Calculated properties

DFT-PBEsol run on Fe4B3(001) surface (C2/c, No. 15), film thickness 11.1 Å finished: work function Φ = 4.6 eV
DFT (LDA) run on YGa6 (P4/nbm, No. 125) finished: electronic DOS in a window of about ±0.4 eV centered on the Fermi energy = 0.206 states/eV per atom
DFT-PBEsol run on ZrTiSi (I4/mmm, No. 139) finished: K_0 = 141 GPa
DFT-HSE06 run on RhNi (I4_1/amd, No. 141), neutral interstitial H (H_i), simulation box of 36 atoms finished: electronic DOS in a window of about ±0.4 eV centered on the Fermi energy = 0.851 states/eV per atom
HSE12s run on HfZrCN (P4mm, No. 99), Sn dopant on a Zr site (Sn_Zr) (next to 2 C and 4 N), 1 out of 12 finished: electronic DOS in a window of about ±0.4 eV centered on the Fermi energy = 0.192 states/eV per atom
r2SCAN+SOC run on In2AlP3 (Cmc21), (110) surface, 11.9 Å film (remark: doubtful: it includes the strain energy of another functional's geometry) finished: surface energy σ = 0.7 J m⁻²
DFT-HSE06 run on Co2PtAl3 (P4/mmm) finished: electronic DOS in a window of about ±0.2 eV centered on the Fermi energy = 0.174 states/eV per atom
PET-OMat-S (machine-learned potential) run on Zr4Co7Ge3Si3 (R3m, No. 160), neutral missing Zr atom (V_Zr) (13-fold site), 34-atom cell, chemical potentials of the pure elements finished: formation energy = 3.6 eV
DFT (LDA) run on Y2Sc2Sb3Te (Cmmm, No. 65) finished: theoretical E_gap = 0.0 eV
SCAN run on Fe3Pd2 (P4/mmm, No. 123), Pt dopant on a Pd site (Pt_Pd) (site 2 of 2), 25% Pt doping finished: electronic DOS in a window of about ±0.4 eV centered on the Fermi energy = 0.635 states/eV per atom, spin polarization P close to the Fermi level = -61.15 %, total spin magnetic moment of the cell = 19.54 Bohr magnetons, largest atomic spin magnetic moment = 3.260 Bohr magnetons
rVV10 run on CaSb2O4 (C2/m, No. 12) finished: theoretical largest energy gap near the Fermi level = 2.607 eV, theoretical HOMO-LUMO gap = 2.607 eV
r2SCAN+D3(BJ) run on AuGaSe2 (P4_2/m, No. 84) finished: theoretical largest energy gap near the Fermi level = 2.209 eV, theoretical HOMO-LUMO gap = 2.209 eV